Computed values

Crystal, Space group, System, Functional, Remark, Result
amorphous Ga2O3, -, "Ga atom (with a share of the trapped electrons; neighbours O at 1.90, 1.95 and 2.06 Å; nearest metal Ga at 2.63 Å; 1.64 Å from the defect) at an O vacancy (charge 0; the missing O was bonded to 2 Ga; nearest metals Ga at 1.3 Å, Ga at 1.6 Å, Ga at 3.0 Å, Ga at 3.5 Å and Ga at 3.7 Å)", r²SCAN, such values missed their lab check; a learned potential made the glass; includes a lasting rearrangement of the glass, nuclear quadrupole coupling constant C_Q of ⁷¹Ga 27.7 MHz; η (EFG) 0.84
clean m-HfO2(-111), -, "C atom (bonded to 2 H and C, and to Hf of the surface; one of 2 alike) of intact adsorbed C2H4, 0.76 nm⁻² coverage", r2SCAN on r2SCAN+rVV10 geometries, -, Bader atomic charge q(C) in the electronic ground state -0.10 e; Bader charge of C with the core hole (hole charge included) -1.25 e; adsorbate Bader electron gain in the core-hole state (overstates charge transfer) 0.20; range of initial-state C 1s core-level shifts among like atoms (max − min) 0.11 eV
a-InGaZnO4 obtained at a quenching rate of 270 K ps⁻¹, -, "In atom (with a share of the trapped electrons; neighbours O at 2.06, 2.15 and 2.63 Å; nearest metal In at 2.83 Å; 3.51 Å from the defect) at an O vacancy holding one H (charge -1; as H on metal; the missing O was bonded to 2 In, 1 Ga and 1 Zn; nearest metals Ga at 1.8 Å, Zn at 1.9 Å, In at 2.3 Å, In at 3.5 Å and In at 3.6 Å)", r²SCAN, "a learned potential made the glass; metals trap two of the electrons, and in HSE06 such forms are almost never as stable as charge +1; includes a lasting rearrangement of the glass", change in s-orbital occupation in the atomic sphere relative to the same atom in the defect-free structure 0.26
a-InGaZnO (In:Ga:Zn = 1:3:6), -, "Zn atom (bonded to 4 O at 1.95 to 2.01 Å), defect-free, melt-quenched sample 2", LAK on r2SCAN geometries, such values missed their lab check; a learned potential made the glass, C_Q (e²qQ/h) of ⁶⁷Zn 19.7 MHz
aluminium (Al), Fm-3m, "interstitial helium at an intrinsic stacking fault on the (111) plane, most favorable bulk site taken as the zero of energy", PBEsol on rescaled r2SCAN geometries (VASP), not checked against measurements, site energy at 1.3 Å from the fault center with 3 Al neighbors -0.233 eV
CH3C(CH2)CH3(a) → CH3C(CH)CH3(a) + H(a) on the Ir(111) facet, -, -, harmonic transition-state theory on rev-vdW-DF2, this method missed its lab check on barriers, log10 of the forward rate constant in s⁻¹ at 200 °C 11.3; log10 of the forward rate constant in s⁻¹ at 300 °C 11.5; log10 of the forward rate constant in s⁻¹ at 400 °C 11.7; log10 of the backward rate constant in site⁻¹ s⁻¹ at 300 °C and unit coverages 8.4; base-10 logarithm of the reactive sticking coefficient at 300 °C 0.0
amorphous In-Ga-Zn oxide (In:Ga:Zn = 2:1:1), -, "Ga atom (bonded to 5 O; 2.73 Å from the defect) at interstitial H (charge +1; as a hydroxyl; nearest metals Zn at 2.5 Å, Ga at 2.5 Å, In at 2.6 Å, Ga at 2.7 Å and In at 2.8 Å)", LAK on r2SCAN geometries, such values missed their lab check; a learned potential made the glass, nuclear quadrupole coupling constant C_Q of ⁷¹Ga 18.4 MHz
"Si0.5Ge0.5(100), with OH on each dimer's Si and H on its Ge, on alternate sides of the row, after replacing 1.6 OH per nm² by F", -, 1.23 nm² cell, RPBE//r2SCAN+rVV10, one random arrangement of the alloy; r2SCAN+rVV10 missed its lab check on level shifts, "ΔV_vac relative to the unmodified surface, referenced to the bulk-like potential in the slab interior 0.46 eV"
alpha-quartz silicon dioxide, P3221, "F-F pair (F_O–F_O), charge +1, spin 1/2, about C1 symmetry, nucleus: O with 2 Si at 1.60 to 1.63 Å, 1.6 Å from the atom with the most spin", PBEsol on HSE06 geometries, this charge is never the stable one, "¹⁷O hyperfine coupling (A_xx + A_yy + A_zz)/3 -48.5 MHz; oxygen-17 anisotropic hyperfine constant b, defined by A∥ = a + 2b -4.95 MHz; e²qQ/h for ¹⁷O -5.56 MHz; integrated spin magnetization in the atom's Voronoi volume 0.033 electrons"
wolfram (W), Im-3m, "random distribution of interstitial carbon, 12.0 defects per 100 lattice sites", PBEsol, -, smallest nearest-neighbour separation between carbon atoms 2.58 Å; smallest separation between any carbon atom and its nearest tungsten neighbour 1.88 Å; smallest nearest-neighbour separation between tungsten atoms 2.46 Å
amorphous ZrO2 on an amorphous Al2O3 substrate, -, O atom (bonded to 4 Al at 1.80 to 2.04 Å; 4.4 Å from the defect's centre; 4.1 Å into the amorphous Al2O3 from the interface) at an O vacancy (charge +2; 3.1 Å into the amorphous Al2O3 from the interface) in a stack, PBEsol ΔSCF on HSE06 geometries, atoms' shifts narrowly missed their lab check; one small model of the interface; includes a wider rearrangement of the stack; atoms move off their sites; the defect has rebonded away from its first site; not converged with the cell's size, "O 1s core-level shift (CLS) referenced to the same atom in the defect-free cell 1.04 eV; O 1s ΔBE, initial-state part (with defect minus without, same atom) 1.22 eV"
gaseous Mo(MeCp)(CO)(NO)⁻, -, anion of: carbonyl(methylcyclopentadienyl)(nitrosyl)molybdenum, ωB97M-V//ωB97X-D3(BJ), -, 2S+1 (ground state) 2
perovskite SrTiO3 supercell of 8 formula units with 1 Ti replaced by Ga and another 1 by Ta, -, "lowest arrangement found, stress-free, space group R3, pseudocubic axes a ≤ b ≤ c, single domain at 0 K and fixed strain", r2SCAN+rVV10 with PBEsol's Born charges and ε∞, "this method missed its lab check; functionals disagree on whether it's polar; seems to include a switch that may be irreversible; the cell is polar, so this may be a frozen ferroelectric's response; omits the quantum motion that keeps real SrTiO3 non-polar", "c-axis large-signal dielectric constant κ for a ±1 MV/cm field swing 166; field-induced polarisation along c at 1 MV/cm, stiffer sense 9.20 μC/cm2; W_st at 1 MV/cm (along c, stiffer sense) 3.77 J/cm³; polarization change ΔP from 0 to 1 MV/cm along the softer of the ±c directions 19.98 μC/cm2; stored energy density at 1 MV/cm along c (softer field polarity) 3.71 J/cm³"
Y-substituted polar orthorhombic Hf0.5Zr0.5O2 with Y on 6.25% of cation sites and 1.56% of the O sites vacant to compensate it, -, "(001) film under +2% biaxial strain, one quasirandom Hf15Zr15Y2O63 supercell, lowest of the unconstrained polarization-reversal paths found, 32 f.u. reversed", HSE06 on r2SCAN+rVV10 geometries, -, calculated energy band gap (at the transition state) 5.00 eV
bare Cu(111), -, "Ga atom (bonded to 3 C, and to 3 Cu of the surface) of intact adsorbed GaEt3, coverage 1.14 per nm²", r2SCAN ΔSCF on r2SCAN+rVV10 geometries, "its lab check passed, but had no case like this; its calibration, in a metal, may not carry over", Ga 2p3/2 core-level binding energy relative to E_F (calibrated against one experimental peak) 1115.54 eV
cuprite dicopper oxide, -, "H-H pair (H_i–H_i), charge 0, C1 symmetry, local vibrational mode: the 5th highest of 6 found about its light atoms, a bend or wag of H across its bonds to Cu and Cu", r²SCAN, "the structure may be metastable in r2SCAN; the defect has a further local mode, which wasn't calculated", fraction of the mode's kinetic energy on the defect H atom nearest to Cu 0.82; normalized kinetic energy distribution (KED) weight in the mode for a neighboring O atom 0.98 Å away from the defect's H 0.13; displacement angle θ from ⟨111⟩ (defect H nearest Cu) 19 degrees
the reaction CHOH* → CH* + OH* on Si-terminated ZrSi2(021) (axes c < a < b), -, -, harmonic transition-state theory on optB88-vdW//rev-vdW-DF2, the same calculation in rev-vdW-DF2 missed its lab check on barriers, log10 of the forward rate constant in s⁻¹ at 200 °C 6.0; log10 of the forward rate constant in s⁻¹ at 300 °C 7.3; log10 of the forward rate constant in s⁻¹ at 400 °C 8.2; log10 of the backward rate constant in site⁻¹ s⁻¹ at 300 °C and unit coverages -11.3
interstitial hydrogen in amorphous indium gallium zinc oxide (In:Ga:Zn = 5:1:3), -, -, DD-PBE0, a learned potential made the glass; not checked against measurements, "σ over sites of the lowest single-hop barrier, proton hopping to another O, charge +1 0.26 eV"
porous organosilicate glass (SiCOH) with two methyl groups to three Si (modelled as Si27C18O45H54), -, "reaction Si-CH3 + H2 → Si-H + CH4 of one molecule with one Si-CH3 bond, at one 1.83 Å bond picked for a low product, with the attacked Si bonded to 3 O and 1 C, and the leaving C to 3 H and 1 Si at angles of 110°, 110° and 111° to the bond", PBE0-D3(BJ) on r2SCAN+rVV10 geometries, the same calculation in r2SCAN+rVV10 missed its lab check on reaction energies; the glass is a bond-switching model, "energy change on reaction (starting from the free gas and the empty glass, by-product lost to the gas phase, negative if energetically favoured) -0.12 eV"
gas-phase dissociation MoCp2(NH2)2⁻ → MoCp2(NH2) + NH2⁻, -, -, ωB97M-V//ωB97X-D3(BJ), not checked against measurements; a ground state's spin is unsure, dissociation energy (T = 0 K) 1.83 eV
interstitial N at the coincidence interface of Al-terminated θ-CuAl2(001) with TiN(001), -, "one solute atom per 0.72 nm², matched at 1:4 surface cells, rotated by 0°, TiN strained by 0.3% and 0.3%", r²SCAN, "this method missed its lab check; an idealized interface, with no sites tried inside the TiN", "ΔW_sep per solute atom (Rice-Wang), solute on the CuAl2 fracture surface, negative for embrittlement -0.11 eV; change in Griffith work of interfacial separation due to the solute, per unit area, solute on the CuAl2 free surface after cleavage -0.02 J m-2"
unsupported 8-cation-layer Hf0.5Zr0.5O2 (110) slab cleaved from the monoclinic P21/c phase, -, "Hf planes alternating with Zr planes, H2O coverage: 4 per 38 Å² cell on each face", one-shot HSE06 on r2SCAN+rVV10 orbitals and geometries, not checked against measurements; some molecules are loosely bound and turn easily; sensitive to the arrangement of H; the k-mesh can miss a band edge, surface ionization potential on the side where the vacuum level lies higher 7.56 eV; ionisation energy I measured to the lower of the slab's two vacuum levels 7.44 eV; electron affinity referenced to the higher of the slab's two vacuum levels 1.86 eV; electron affinity E_ea of the termination with the lower vacuum energy 1.74 eV; calculated energy band gap (counting any surface states) 5.70 eV
bare Ru(0001), -, "ordered monolayer of the phosphonic acid C8H19O3P (R-PO(OH)2 → RPO3* + H2, R = octyl), 3.97 molecules per nm², 1 per cell", BEEF-vdW on rev-vdW-DF2 geometries, not checked against measurements, reaction energy per molecule relative to the uncoated surface and gas-phase molecules (negative = favorable) -1.97 eV; work function of the unfunctionalized surface 5.23 eV
pair of neutral Na and I atoms in vacuum, -, "ΔE = E_pair − ΣE_atom, lowest electronic state identified", scalar-relativistic ωB97M-V, not checked against measurements, interaction energy at a separation of 1.8 Å 3.162 eV; interaction energy at a separation of 2 Å -0.316 eV; interaction energy at a separation of 2.2 Å -2.115 eV